Simulation summary

tetragonal rutile SnO$_2$, N incorporated on the O sublattice adjacent to H at an interstitial site, charge +1, spin 1/2, about Cs symmetry, nucleus: Sn with 5 O at 2.03 to 2.07 Å and 1 N at 2.13 Å, 2.13 Å from the atom with the most spin by hybrid DFT (HSE06) (remark: a lower, rearranged state exists; the isotropic part lacks core polarization) => smallest-magnitude principal value of the ¹¹⁹Sn hyperfine tensor 256 MHz, intermediate-magnitude principal value of the ¹¹⁹Sn hyperfine tensor 258 MHz, largest-magnitude ¹¹⁹Sn A-tensor principal component 283 MHz